First-principles data

MgBeSi2As4 (I-4, No. 82) was studied in r²SCAN, where its phonon free energy F_ph(50 K) equals 48 meV atom⁻¹, its phonon free energy F_ph(100 K) equals 45 meV atom⁻¹, its phonon free energy F_ph(200 K) equals 32 meV atom⁻¹, its phonon free energy F_ph(298 K) equals 10 meV atom⁻¹, its phonon free energy F_ph(600 K) equals -97 meV atom⁻¹ and its phonon free energy F_ph(1000 K) equals -297 meV atom⁻¹.
BaIrIn4 (Pmma, No. 51) was studied in r²SCAN (remark: without LO-TO splitting), where its top zone-centre optical mode equals 231 cm^-1.
Sb2AsS2 (C2/m, No. 12) was studied in HSE06 with spin–orbit coupling, where its relaxation-time-normalized conductivity at 300 K (undoped, third-highest principal value) equals 5.9e-06 ×10¹⁸ per Ω m s, its relaxation-time-normalized conductivity at 600 K (undoped, third-highest principal value) equals 0.0052 ×10¹⁸ per Ω m s and its relaxation-time-normalized conductivity at 900 K (undoped, third-highest principal value) equals 0.068 ×10¹⁸ per Ω m s.
Within r²SCAN+rVV10, ZnGaAlTe4 (I-4) (at 600 K) is found to have a lattice thermal conductivity along the a axis within a single 100 nm grain of 1.7 W/(m K), a lattice contribution to the thermal conductivity along b within one grain of size 100 nm of 1.7 W/(m K) and a κ_L ∥ c (within one 100 nm grain) of 1.9 W/(m K).
Within r²SCAN, Fe3Pt2 (P4/mmm) is found to have an axial strain ε_a (%) at a volume strain of 1% of 0.30 and a percentage change in lattice constant c for a volume change of 1% of 0.40.
Within r²SCAN and r²SCAN+rVV10, BeCdSn2As4 (I-4, No. 82) is found to have an ε_∞ of 13.0, a vibrational part of the static dielectric constant of 2.26, a refraction index of 3.60, an optical anisotropy Δn of 0.031, an optical reflectivity at photon energies below E_g of 0.319 and an electronic polarizability α_e of 37.9 Å³ per formula unit.
CuCd2GaS4 (Cm, No. 8) was studied in r²SCAN with spin–orbit coupling (remark: The undoped crystal's own electrons and holes change the coefficient by 10 μV/K or more up to 10¹⁸ per cm³ at 300 K, up to 10¹⁹ at 600 K and up to 10²⁰ at 900 K, and the second set's often at heavier doping and lower temperature too. Those values, of which some even have their sign reversed, hang on the gap, and on giving electrons and holes the same relaxation time. r2SCAN usually makes a gap too narrow. HSE06 gives these bands a gap of 1.13 eV), where its intrinsic thermopower at 300 K with a scattering rate proportional to the density of states equals -422 μV K⁻¹, its intrinsic thermopower at 600 K with a scattering rate proportional to the density of states equals -205 μV K⁻¹ and its intrinsic thermopower at 900 K with a scattering rate proportional to the density of states equals -142 μV K⁻¹.
ThB4O8 (C2/c, No. 15) (temperature: 600 K) was studied in r²SCAN, where its phonon frequency below which 50% of the heat is carried for a grain size of 100 nm equals 184 cm^-1 and its phonon frequency below which 90% of the heat is carried for a grain size of 100 nm equals 666 cm^-1.
SrBeF4 (P2_1/c, No. 14) (temperature: 300 K) was studied in r²SCAN, where its lattice thermal conductivity along the a axis within a single 100 nm grain equals 1.2 W/(m K), its lattice contribution to the thermal conductivity along b within one grain of size 100 nm equals 1.2 W/(m K) and its κ_L ∥ c (within one 100 nm grain) equals 1.2 W/(m K).
TbBi2O4I (P4/mmm, No. 123) was studied in r²SCAN, where its upper limit of the phonon spectrum equals 562 cm^-1, its phonon band centre equals 244 cm^-1, its T_D derived from the average phonon frequency equals 468 K, its largest phonon DOS gap equals 0 cm^-1, its ZPVE equals 45.3 meV atom⁻¹ and its c_V(298 K) equals 0.224 J g⁻¹ K⁻¹.
Ag2ScInS4 (I-4, No. 82) (temperature: 300 K) was studied in r²SCAN, where its cubic anharmonic force as a percentage of the harmonic force at classical thermal displacements equals 24, its 100 × τ_4ph⁻¹/τ_total⁻¹ for heat-carrying modes equals 37 and its percentage of κ_lat carried by phonon coherences equals 19.
Within r²SCAN, NaMg4(AsO4)3 (I-42d, No. 122) is found to have a static relative permittivity of 7.5.
Zn2PtO4 (Imma, No. 74) was studied in r²SCAN, where its average vibrational frequency of the zinc atoms equals 181 cm^-1, its average vibrational frequency of the platinum atoms equals 203 cm^-1 and its average vibrational frequency of the oxygen atoms equals 479 cm^-1.
Dy3BeCrS7 (P6_3, No. 173) (temperature: 600 K) was studied in r²SCAN, where its ω at 50% κ_ph accumulation equals 38 cm^-1 and its ω at 90% κ_ph accumulation equals 157 cm^-1.
Holes in CuAlSiSe4 (I-4, No. 82) was studied in HSE06 with spin–orbit coupling, where its absolute Seebeck coefficient S(T = 300 K) at doping level N = 1e+18 cm⁻³ equals 674 μV K⁻¹, its absolute Seebeck coefficient S(T = 300 K) at doping level N = 1e+19 cm⁻³ equals 477 μV K⁻¹, its absolute Seebeck coefficient S(T = 300 K) at doping level N = 1e+20 cm⁻³ equals 287 μV K⁻¹ and its absolute Seebeck coefficient S(T = 300 K) at doping level N = 1e+21 cm⁻³ equals 131 μV K⁻¹.
Within HSE06 with spin–orbit coupling, La2Ag2O2TeSe (P4mm, No. 99) is found to have an intrinsic σ/τ along the a axis at 900 K of 4.4e-05 ×10¹⁸ per Ω m s and a σ_c/τ (undoped, 900 K) of 2.6e-05 ×10¹⁸ per Ω m s.
Within r²SCAN, Ag2TeS3 (Cc, No. 9) (remark: signs depend on the cell's orientation) is found to have a piezoelectric charge coefficient d31 of -0.1 pC/N, a piezoelectric charge coefficient d32 of 3.1 pC/N, a piezoelectric charge coefficient d33 of 18.0 pC/N and a piezoelectric charge coefficient d35 of -27.6 pC/N.
Within r²SCAN, SrIrSbO6 (P-31c, No. 163) (remark: has imaginary modes) is found to have a largest imaginary phonon frequency of -82 cm^-1 and an upper limit of the phonon spectrum of 688 cm^-1.
Mg3IrO6 (R-3) (at 300 K) was studied in r²SCAN, where its cubic anharmonic force as a percentage of the harmonic force at classical thermal displacements equals 16, its 100 × τ_4ph⁻¹/τ_total⁻¹ for heat-carrying modes equals 5 and its percentage of κ_lat carried by phonon coherences equals 11.
Ni2TiO4 (Fd-3m, No. 227) was studied in PBEsol+U, where its strongest infrared line wavenumber equals 613 cm^-1, its IR intensity of the most intense mode equals 4445 km/mol, its sum of IR intensities equals 5864 km/mol and its highest polar LO phonon frequency equals 778 cm^-1.
Within r²SCAN+rVV10, NbOF3 (Aem2, No. 39) (temperature: 300 K) is found to have an a-axis lattice thermal conductivity of 4.4 W/(m K), a lattice contribution to the b-axis thermal conductivity of 1.5 W/(m K) and a κ_L along c of 6.1 W/(m K).
Within r²SCAN, SrZnOSe (P63mc) is found to have an average vibrational frequency of the strontium atoms of 130 cm^-1, an average vibrational frequency of the zinc atoms of 154 cm^-1, an average vibrational frequency of the oxygen atoms of 382 cm^-1 and an average vibrational frequency of the selenium atoms of 142 cm^-1.
Within r²SCAN+rVV10 and r²SCAN, Ba2GeS5 (Cm, No. 8) (remark: signs depend on the cell's orientation) is found to have an e11 of 0.29 C/m2, an e12 of 0.26 C/m2, an e13 of 0.11 C/m2, an e15 of 0.03 C/m2, an e24 of 0.20 C/m2 and an e26 of -0.41 C/m2.
SrBi3 (Pm-3m) was studied in r²SCAN, where its ħΩ_p equals 6.6 eV, its ⟨v_F²⟩^(1/2) equals 1.10 ×10⁶ m/s, its D(E_F) including both spins equals 0.44 per eV per atom, its electron-phonon coupling parameter λ_ep equals 1.38, its electron-phonon coupling parameter for transport equals 1.58 and its energy below which phonons contribute 50% of the transport coupling constant λ_tr equals 3.8 meV.